Relaxed structures from a DFT study of these cases:
- the reaction Pd(N2H4)* + N2H4(g) → Pd(N2H4)2* at a top Pd atom (originally bonded to 4 Cl) on α-PdCl2(110)
- the reaction Pd(N2H4)2* + 2 Cl* → Pd vacancy + PdCl2(N2H4)2(g) at a top Pd atom (originally bonded to 4 Cl) on α-PdCl2(110)
- the reaction Pd* + 2 Cl* → Pd vacancy + PdCl2(g) at a top Pd atom (originally bonded to 4 Cl) on α-PdCl2(110)
- the reaction Pd* + 2 Cl* + 2 N2H4(g) → Pd vacancy + PdCl2(N2H4)2(g) at a top Pd atom (originally bonded to 4 Cl) on α-PdCl2(110)
- the vacancy left by removing a top Pd atom (originally bonded to 4 Cl) and 2 Cl on α-PdCl2(110)
- the etch reaction PdCl2(s) + 2 N2H4(g) → PdCl2(N2H4)2(g) of bulk PdCl2 (Pnnm)
- a top Pd atom (originally bonded to 4 Cl) carrying 1 N2H4 on α-PdCl2(110)
- a top Pd atom (originally bonded to 4 Cl) carrying 2 N2H4 on α-PdCl2(110)

They can include metastable forms and reference structures, such as a clean host or a free molecule. Learned potentials proposed many of the starting structures, and made any amorphous part.

A slab (48 Cl, 8 H, 4 N and 24 Pd atoms), relaxed in r2SCAN+rVV10 with the first 20 atoms held:
84
Lattice="13.2985 0 0 6.4494 11.6299 0 0 0 30" pbc="T T F"
Cl 9.604 1.729 6
Cl 7.892 4.637 6
Cl 6.179 7.544 6
Cl 17.766 10.452 6
Cl 6.134 1.641 6.928
Cl 4.422 4.548 6.93
Cl 16.008 7.456 6.928
Cl 14.296 10.364 6.93
Pd 11.44 0.853 7.105
Pd 3.921 2.296 7.088
Pd 9.727 3.76 7.105
Pd 15.507 5.203 7.088
Pd 8.015 6.668 7.105
Pd 13.795 8.111 7.088
Pd 6.303 9.575 7.104
Pd 12.083 11.018 7.088
Cl 3.413 0.039 7.16
Cl 1.701 2.946 7.162
Cl 13.287 5.854 7.16
Cl 11.575 8.761 7.162
Cl 9.895 5.814 8.149
Cl 11.589 2.903 8.167
Cl 8.154 8.708 8.182
Cl 6.456 11.621 8.162
Cl 8.552 1.099 9.547
Cl 6.885 4.048 9.48
Cl 16.733 9.84 9.538
Cl 5.091 6.907 9.605
Cl 3.391 3.938 10.291
Cl 5.108 1.04 10.438
Cl 13.267 9.756 10.396
Pd 2.885 1.685 10.504
Pd 10.414 0.248 10.628
Cl 13.963 2.342 10.589
Pd 8.716 3.161 10.59
Pd 14.484 4.598 10.578
Pd 6.989 6.061 10.623
Cl 14.99 6.856 10.582
Pd 12.771 7.506 10.631
Pd 11.053 10.411 10.56
Cl 10.55 8.157 10.665
Pd 5.26 8.961 10.658
Cl 8.836 11.063 10.724
Cl 12.298 5.261 10.936
Cl 8.893 5.215 11.636
Cl 10.545 2.29 11.716
Cl 18.725 11.02 11.71
Cl 7.075 8.066 11.783
Cl 5.866 3.444 12.891
Cl 7.485 0.472 13.027
Cl 15.657 9.214 13.014
Cl 3.932 6.236 13.135
Cl 2.444 3.227 13.551
Cl 4.117 0.366 13.912
Cl 12.212 9.044 13.904
Pd 1.905 1.028 14
Pd 7.653 2.543 14.043
Pd 10.017 9.742 14.025
Pd 5.881 5.412 14.099
Pd 15.781 11.243 14.111
Cl 9.498 7.511 14.198
Pd 17.437 8.302 14.162
Cl 13.051 1.813 14.395
Cl 7.825 10.439 14.386
Cl 7.79 4.594 15.099
H 16.117 5.387 15.233
Cl 17.603 10.346 15.23
Cl 9.415 1.634 15.251
Pd 14.233 3.655 15.281
Cl 5.848 7.338 15.393
Pd 11.5 7.373 15.374
N 15.379 5.206 15.918
H 14.751 6.034 15.962
Cl 13.443 7.491 16.585
Cl 10.638 5.766 16.741
H 11.34 3.098 16.908
H 12.576 4.801 16.896
N 13.127 3.927 16.969
H 12.56 2.028 17.15
H 3.371 4.368 17.185
N 15.885 5.009 17.249
N 12.206 2.94 17.418
H 16.234 5.9 17.594
H 13.837 4.075 17.691

A slab (48 Cl, 8 H, 4 N and 24 Pd atoms), relaxed in r2SCAN+rVV10 with the first 20 atoms held:
84
Lattice="13.2985 0 0 6.4494 11.6299 0 0 0 30" pbc="T T F"
Cl 9.604 1.729 6
Cl 7.892 4.637 6
Cl 6.179 7.544 6
Cl 17.766 10.452 6
Cl 6.134 1.641 6.928
Cl 4.422 4.548 6.93
Cl 16.008 7.456 6.928
Cl 14.296 10.364 6.93
Pd 11.44 0.853 7.105
Pd 3.921 2.296 7.088
Pd 9.727 3.76 7.105
Pd 15.507 5.203 7.088
Pd 8.015 6.668 7.105
Pd 13.795 8.111 7.088
Pd 6.303 9.575 7.104
Pd 12.083 11.018 7.088
Cl 3.413 0.039 7.16
Cl 1.701 2.946 7.162
Cl 13.287 5.854 7.16
Cl 11.575 8.761 7.162
Cl 11.597 2.908 8.158
Cl 9.883 5.807 8.166
Cl 8.155 8.709 8.181
Cl 6.455 11.62 8.165
Cl 8.587 1.116 9.494
Cl 6.854 4.028 9.509
Cl 16.733 9.831 9.525
Cl 5.113 6.903 9.567
Cl 3.369 3.935 10.313
Cl 13.25 9.758 10.345
Cl 5.091 1.039 10.458
Pd 2.867 1.687 10.546
Pd 10.423 0.245 10.608
Cl 13.948 2.338 10.611
Pd 8.711 3.153 10.589
Pd 14.465 4.594 10.607
Pd 6.975 6.046 10.636
Cl 14.974 6.854 10.565
Pd 12.756 7.507 10.612
Pd 5.26 8.95 10.643
Pd 11.036 10.412 10.555
Cl 10.535 8.154 10.667
Cl 8.824 11.062 10.767
Cl 12.278 5.271 10.949
Cl 10.558 2.295 11.68
Cl 8.843 5.182 11.704
Cl 18.697 10.985 11.726
Cl 7.078 8.06 11.781
Cl 7.51 0.547 12.892
Cl 5.752 3.422 12.936
Cl 15.604 9.227 12.945
Cl 3.941 6.258 13.02
Cl 2.189 3.307 13.687
Cl 12.183 9.386 13.753
Cl 3.945 0.536 13.992
Pd 1.68 1.113 14.047
Pd 7.585 2.545 14.036
Pd 5.804 5.407 14.097
Pd 17.361 8.299 14.115
Pd 9.958 9.905 14.074
Pd 15.732 11.256 14.05
Cl 12.774 1.631 14.25
Cl 9.666 7.603 14.299
Cl 7.747 10.464 14.451
Pd 11.837 7.584 15.113
Cl 9.377 1.643 15.191
Cl 7.628 4.539 15.23
Cl 17.445 10.287 15.276
H 2.715 4.541 15.362
Cl 5.773 7.35 15.369
H 16.201 6.177 15.543
H 13.298 2.998 15.823
N 15.89 5.327 16.022
Cl 13.988 7.767 15.969
H 1.909 2.264 16.3
Pd 13.87 5.451 16.309
Cl 11.555 5.727 16.493
N 13.673 3.455 16.678
H 4.333 4.965 16.943
N 14.774 2.668 17.132
N 3.353 5.062 17.21
H 12.944 3.387 17.384
H 2.159 3.295 17.56
H 3.283 5.887 17.797

A slab (48 Cl, 8 H, 4 N and 24 Pd atoms), relaxed in r2SCAN+rVV10 with the first 20 atoms held:
84
Lattice="13.2985 0 0 6.4494 11.6299 0 0 0 30" pbc="T T F"
Cl 9.604 1.729 6
Cl 7.892 4.637 6
Cl 6.179 7.544 6
Cl 17.766 10.452 6
Cl 6.134 1.641 6.928
Cl 4.422 4.548 6.93
Cl 16.008 7.456 6.928
Cl 14.296 10.364 6.93
Pd 11.44 0.853 7.105
Pd 3.921 2.296 7.088
Pd 9.727 3.76 7.105
Pd 15.507 5.203 7.088
Pd 8.015 6.668 7.105
Pd 13.795 8.111 7.088
Pd 6.303 9.575 7.104
Pd 12.083 11.018 7.088
Cl 3.413 0.039 7.16
Cl 1.701 2.946 7.162
Cl 13.287 5.854 7.16
Cl 11.575 8.761 7.162
Cl 9.891 5.818 8.148
Cl 11.593 2.898 8.164
Cl 8.149 8.703 8.192
Cl 6.462 11.626 8.158
Cl 8.548 1.109 9.533
Cl 6.886 4.043 9.461
Cl 16.749 9.846 9.489
Cl 5.057 6.902 9.599
Cl 14.959 6.854 10.319
Cl 5.098 1.031 10.407
Cl 3.395 3.941 10.452
Pd 14.469 4.6 10.538
Cl 13.263 9.754 10.524
Pd 10.417 0.25 10.595
Pd 2.883 1.687 10.577
Pd 8.712 3.165 10.587
Cl 12.247 5.238 10.589
Pd 6.961 6.054 10.611
Pd 12.75 7.496 10.575
Pd 5.249 8.956 10.642
Pd 11.046 10.407 10.615
Cl 8.827 11.059 10.718
Cl 13.974 2.352 10.772
Cl 10.542 8.161 10.834
Cl 8.848 5.223 11.642
Cl 10.534 2.269 11.71
Cl 18.731 11.024 11.68
Cl 7.026 8.037 11.814
Cl 5.908 3.426 12.856
Cl 15.715 9.216 12.915
Cl 7.507 0.461 12.993
Cl 3.888 6.183 13.133
Cl 13.784 6.176 13.638
Cl 4.191 0.215 13.928
Cl 2.708 3.108 13.867
Pd 2.011 0.931 14.107
Pd 7.639 2.5 14.068
Cl 10.969 4.554 14.129
Pd 5.805 5.344 14.143
Pd 11.624 6.729 14.086
Pd 15.787 11.209 14.079
Pd 17.392 8.245 14.159
Cl 12.239 8.981 14.191
Pd 10.032 9.638 14.241
Cl 13.183 1.799 14.433
Cl 7.823 10.353 14.367
Cl 9.454 7.44 14.584
Cl 7.662 4.51 15.222
Cl 17.596 10.298 15.212
Cl 9.36 1.547 15.31
H 16.043 5.479 15.305
Pd 14.315 3.629 15.351
Cl 5.679 7.219 15.508
H 14.224 6.648 15.924
H 12.067 4.423 15.972
N 15.482 5.156 16.1
N 12.792 4.074 16.623
N 14.738 6.23 16.704
H 12.275 2.176 16.834
H 2.808 4.769 16.801
H 15.402 6.931 17.027
H 13.121 4.828 17.225
N 12.314 2.989 17.443
H 11.349 3.2 17.69

A slab (48 Cl, 8 H, 4 N and 24 Pd atoms), relaxed in r2SCAN+rVV10 with the first 20 atoms held:
84
Lattice="13.2985 0 0 6.4494 11.6299 0 0 0 30" pbc="T T F"
Cl 9.604 1.729 6
Cl 7.892 4.637 6
Cl 6.179 7.544 6
Cl 17.766 10.452 6
Cl 6.134 1.641 6.928
Cl 4.422 4.548 6.93
Cl 16.008 7.456 6.928
Cl 14.296 10.364 6.93
Pd 11.44 0.853 7.105
Pd 3.921 2.296 7.088
Pd 9.727 3.76 7.105
Pd 15.507 5.203 7.088
Pd 8.015 6.668 7.105
Pd 13.795 8.111 7.088
Pd 6.303 9.575 7.104
Pd 12.083 11.018 7.088
Cl 3.413 0.039 7.16
Cl 1.701 2.946 7.162
Cl 13.287 5.854 7.16
Cl 11.575 8.761 7.162
Cl 11.603 2.911 8.149
Cl 9.878 5.804 8.174
Cl 8.167 8.715 8.167
Cl 6.447 11.614 8.176
Cl 8.6 1.125 9.47
Cl 6.827 4.011 9.537
Cl 5.147 6.917 9.511
Cl 16.69 9.808 9.565
Cl 3.369 3.937 10.298
Cl 13.249 9.76 10.371
Cl 5.093 1.037 10.474
Pd 2.869 1.688 10.542
Pd 10.411 0.236 10.612
Cl 13.948 2.333 10.58
Pd 8.706 3.151 10.587
Pd 14.464 4.591 10.592
Pd 6.982 6.049 10.619
Cl 14.976 6.85 10.568
Pd 12.759 7.507 10.623
Pd 5.258 8.947 10.627
Pd 11.035 10.412 10.576
Cl 10.539 8.153 10.695
Cl 8.823 11.066 10.78
Cl 12.277 5.269 10.94
Cl 10.575 2.304 11.647
Cl 8.817 5.168 11.733
Cl 7.123 8.087 11.716
Cl 18.653 10.952 11.762
Cl 7.554 0.569 12.862
Cl 4.043 6.318 12.934
Cl 5.715 3.402 13
Cl 15.528 9.178 13.051
Cl 2.127 3.362 13.632
Cl 12.179 9.471 13.814
Cl 3.928 0.611 14.021
Pd 1.655 1.159 14.043
Pd 7.585 2.544 14.05
Pd 5.846 5.429 14.08
Pd 17.387 8.317 14.111
Pd 9.948 9.981 14.096
Pd 15.714 11.243 14.085
Cl 12.733 1.597 14.172
Cl 9.67 7.684 14.371
Cl 7.734 10.52 14.463
H 15.62 4.942 14.985
Cl 9.418 1.665 15.154
Cl 7.593 4.511 15.288
Cl 5.904 7.431 15.253
Pd 11.769 7.82 15.342
H 13.438 3.447 15.352
H 15.956 6.511 15.445
Cl 17.365 10.247 15.373
N 15.638 5.597 15.787
N 13.429 3.753 16.336
H 4.123 4.83 16.275
Cl 13.863 8.089 16.329
Pd 13.702 5.766 16.389
H 14.423 2.065 16.652
H 12.488 3.583 16.681
N 3.237 5.025 16.746
Cl 11.44 6.091 16.867
N 14.327 2.96 17.135
H 1.941 3.418 17.092
H 3.41 5.721 17.463

A slab (48 Cl, 8 H, 4 N and 24 Pd atoms), relaxed in r2SCAN+rVV10 with the first 20 atoms held:
84
Lattice="13.2985 0 0 6.4494 11.6299 0 0 0 30" pbc="T T F"
Cl 9.604 1.729 6
Cl 7.892 4.637 6
Cl 6.179 7.544 6
Cl 17.766 10.452 6
Cl 6.134 1.641 6.928
Cl 4.422 4.548 6.93
Cl 16.008 7.456 6.928
Cl 14.296 10.364 6.93
Pd 11.44 0.853 7.105
Pd 3.921 2.296 7.088
Pd 9.727 3.76 7.105
Pd 15.507 5.203 7.088
Pd 8.015 6.668 7.105
Pd 13.795 8.111 7.088
Pd 6.303 9.575 7.104
Pd 12.083 11.018 7.088
Cl 3.413 0.039 7.16
Cl 1.701 2.946 7.162
Cl 13.287 5.854 7.16
Cl 11.575 8.761 7.162
Cl 11.601 2.905 8.152
Cl 9.883 5.81 8.159
Cl 8.16 8.714 8.175
Cl 6.466 11.627 8.155
Cl 8.576 1.124 9.524
Cl 6.872 4.015 9.541
Cl 16.715 9.845 9.491
Cl 5.119 6.856 9.551
Cl 3.423 3.96 10.43
Cl 15.002 6.885 10.369
Cl 13.273 9.781 10.365
Pd 14.499 4.631 10.451
Pd 12.779 7.529 10.543
Pd 10.437 0.243 10.59
Cl 5.125 1.061 10.599
Pd 2.911 1.705 10.609
Cl 13.995 2.376 10.639
Pd 8.737 3.16 10.609
Pd 6.989 6.05 10.638
Cl 10.556 8.172 10.642
Pd 5.254 8.936 10.582
Pd 11.065 10.431 10.621
Cl 12.278 5.256 10.66
Cl 8.865 11.097 10.914
Cl 18.736 10.969 11.644
Cl 10.608 2.3 11.672
Cl 8.891 5.209 11.7
Cl 7.073 8.084 11.732
Cl 7.544 0.68 13.001
Cl 5.773 3.527 13.017
H 14.284 3.554 13.046
Cl 15.667 9.425 12.995
Cl 3.937 6.365 13.102
H 3.261 2.912 13.306
H 12.123 4.305 13.341
H 15.298 4.8 13.515
Cl 13.72 6.796 13.692
Cl 11.997 9.473 13.729
N 14.861 3.92 13.805
Cl 13.052 1.455 13.928
Pd 7.613 2.675 14.142
N 2.579 2.941 14.068
Pd 11.528 7.231 14.076
Pd 15.825 11.432 14.107
Pd 5.801 5.53 14.193
Pd 17.378 8.429 14.188
N 11.93 4.258 14.342
H 10.083 5.109 14.338
Cl 9.285 7.81 14.266
H 11.474 3.363 14.539
Pd 1.912 1.073 14.551
Pd 9.922 10.01 14.579
N 11.026 5.337 14.66
H 3.028 3.281 14.94
Cl 4.124 0.544 15.067
Cl 9.469 1.842 15.25
Cl 7.644 4.674 15.316
Cl 17.553 10.447 15.278
Cl 7.808 10.585 15.277
Cl 5.797 7.481 15.407
Pd 13.688 4.314 15.486
H 11.045 5.366 15.7
Cl 15.636 4.398 16.672
Cl 12.354 4.741 17.28

A slab (48 Cl, 8 H, 4 N and 24 Pd atoms), relaxed in r2SCAN+rVV10 with the first 20 atoms held:
84
Lattice="13.2985 0 0 6.4494 11.6299 0 0 0 30" pbc="T T F"
Cl 9.604 1.729 6
Cl 7.892 4.637 6
Cl 6.179 7.544 6
Cl 17.766 10.452 6
Cl 6.134 1.641 6.928
Cl 4.422 4.548 6.93
Cl 16.008 7.456 6.928
Cl 14.296 10.364 6.93
Pd 11.44 0.853 7.105
Pd 3.921 2.296 7.088
Pd 9.727 3.76 7.105
Pd 15.507 5.203 7.088
Pd 8.015 6.668 7.105
Pd 13.795 8.111 7.088
Pd 6.303 9.575 7.104
Pd 12.083 11.018 7.088
Cl 3.413 0.039 7.16
Cl 1.701 2.946 7.162
Cl 13.287 5.854 7.16
Cl 11.575 8.761 7.162
Cl 6.468 11.627 8.148
Cl 11.592 2.903 8.162
Cl 9.891 5.814 8.152
Cl 8.159 8.71 8.178
Cl 8.525 1.101 9.533
Cl 6.841 4.044 9.483
Cl 16.725 9.857 9.484
Cl 5.082 6.893 9.571
Cl 3.413 3.945 10.331
Cl 5.127 1.045 10.515
Pd 14.504 4.597 10.548
Cl 14.998 6.864 10.484
Cl 13.283 9.757 10.461
Pd 10.411 0.256 10.585
Pd 2.905 1.697 10.568
Cl 13.984 2.348 10.568
Pd 8.69 3.164 10.566
Pd 6.968 6.065 10.608
Pd 12.778 7.506 10.608
Pd 5.258 8.969 10.591
Pd 11.068 10.421 10.617
Cl 10.56 8.164 10.722
Cl 12.281 5.24 10.756
Cl 8.855 11.072 10.766
Cl 8.888 5.222 11.624
Cl 18.734 11.021 11.628
Cl 10.525 2.309 11.675
Cl 7.074 8.087 11.73
Cl 7.495 0.515 13.05
Cl 5.855 3.459 12.969
Cl 15.73 9.289 12.953
Cl 4.006 6.26 13.133
H 11.794 4.596 13.284
Cl 2.266 3.347 13.652
Cl 13.902 6.465 13.864
Pd 1.7 1.178 13.995
Cl 12.778 1.696 14
H 10.33 4.778 14.042
Pd 11.688 7.037 14.033
Cl 12.163 9.299 14.041
Cl 3.955 0.542 14.08
Pd 7.667 2.567 14.082
N 11.326 5.013 14.095
Pd 5.933 5.457 14.121
Pd 17.504 8.357 14.11
Pd 9.926 9.92 14.147
Pd 15.839 11.301 14.074
Cl 9.457 7.637 14.286
Cl 7.715 10.527 14.339
H 12.032 3.396 15.11
Cl 7.849 4.617 15.159
Cl 17.655 10.392 15.178
Cl 9.449 1.673 15.261
N 11.92 4.415 15.273
Cl 5.927 7.423 15.345
H 3.335 4.009 15.647
H 16.102 6.239 15.567
Pd 13.824 5.085 15.75
H 11.302 4.577 16.064
N 15.71 5.626 16.283
N 3.372 4.577 16.498
H 15.665 6.166 17.144
H 2.966 3.994 17.229
Cl 13.651 3.873 17.676

A slab (48 Cl, 8 H, 4 N and 24 Pd atoms), relaxed in r2SCAN+rVV10 with the first 20 atoms held:
84
Lattice="13.2985 0 0 6.4494 11.6299 0 0 0 30" pbc="T T F"
Cl 9.604 1.729 6
Cl 7.892 4.637 6
Cl 6.179 7.544 6
Cl 17.766 10.452 6
Cl 6.134 1.641 6.928
Cl 4.422 4.548 6.93
Cl 16.008 7.456 6.928
Cl 14.296 10.364 6.93
Pd 11.44 0.853 7.105
Pd 3.921 2.296 7.088
Pd 9.727 3.76 7.105
Pd 15.507 5.203 7.088
Pd 8.015 6.668 7.105
Pd 13.795 8.111 7.088
Pd 6.303 9.575 7.104
Pd 12.083 11.018 7.088
Cl 3.413 0.039 7.16
Cl 1.701 2.946 7.162
Cl 13.287 5.854 7.16
Cl 11.575 8.761 7.162
Cl 11.612 2.912 8.139
Cl 9.885 5.813 8.159
Cl 8.173 8.718 8.16
Cl 6.459 11.625 8.16
Cl 8.571 1.106 9.446
Cl 6.823 3.986 9.502
Cl 5.119 6.864 9.48
Cl 16.673 9.8 9.496
Cl 14.989 6.888 10.406
Pd 10.411 0.218 10.544
Cl 5.106 1.068 10.463
Pd 8.714 3.141 10.53
Cl 3.4 3.974 10.473
Pd 5.248 8.923 10.543
Cl 13.272 9.8 10.491
Pd 2.891 1.721 10.599
Pd 14.487 4.634 10.559
Pd 6.972 6.034 10.57
Pd 12.778 7.546 10.622
Pd 11.054 10.446 10.623
Cl 13.974 2.38 10.712
Cl 12.264 5.281 10.699
Cl 8.835 11.095 10.729
Cl 10.56 8.19 10.779
Cl 10.604 2.302 11.571
Cl 8.863 5.18 11.636
Cl 7.113 8.078 11.637
Cl 18.681 10.938 11.638
Cl 7.606 0.698 12.895
Cl 5.759 3.509 13.02
Cl 4.052 6.417 12.988
Cl 15.611 9.372 13.044
H 12.75 4.462 13.135
H 10.446 5.048 13.568
H 11.812 3.276 13.836
Cl 13.999 6.63 13.895
Cl 3.991 0.602 14.031
Cl 2.01 3.345 14.003
N 12.241 4.196 13.98
Pd 1.689 1.056 14.051
Pd 7.646 2.68 14.068
Pd 5.875 5.548 14.102
Pd 11.806 7.147 14.112
Cl 12.288 9.415 14.108
Pd 10.041 9.948 14.137
Pd 15.796 11.4 14.106
Cl 12.732 1.229 14.166
N 11.231 5.191 14.209
Pd 17.387 8.417 14.164
Cl 7.797 10.415 14.232
Cl 9.552 7.699 14.37
Cl 9.516 1.852 15.156
H 10.916 5.046 15.178
Cl 7.684 4.663 15.266
Cl 5.912 7.531 15.285
Pd 13.603 3.948 15.521
Cl 17.351 10.329 15.453
H 1.829 1.636 16.692
H 2.523 3.811 16.782
N 14.867 3.569 17.039
Cl 11.997 4.42 17.095
N 1.591 2.204 17.507
H 13.92 1.978 17.719
H 14.599 4.149 17.831

A molecule (2 Cl, 8 H, 4 N and 1 Pd atoms), relaxed in r2SCAN+rVV10:
15
pbc="F F F"
Pd -0.242 0.298 -0.273
Cl -1.01 -1.472 -1.528
Cl 0.538 2.055 0.994
N -1.838 0.105 0.967
N -1.568 -0.188 2.362
H -2.436 -0.636 0.605
H -2.381 0.964 0.959
H -0.873 0.509 2.628
H -1.064 -1.07 2.354
N 1.374 0.466 -1.491
N 2.269 -0.672 -1.57
H 1.921 1.27 -1.19
H 1.065 0.647 -2.442
H 2.596 -0.817 -0.618
H 1.649 -1.46 -1.757
